Calculated properties

At the HSE06 hybrid DFT level, near-interfacial H_i defect in an a-HfO2/a-In3GaZn2O8 stack (amorphous HfO2 layer, 0.6 Å away from interface 1, bonded to 1 oxygen when the charge is +1, and to 2 hafnium and 1 zinc when it is -1) (remark: one site in one model; a metastable level; this method missed its lab check; includes rebonding) shows an E − EV of amorphous In3GaZn2O8 for the vertical -1 → 0 transition of -0.05 eV, a Franck-Condon relaxation energy in charge state 0 after the vertical transition from -1 of 1.44 eV and a total mass-weighted displacement, 0/-1 of 8.1 amu^½ Å.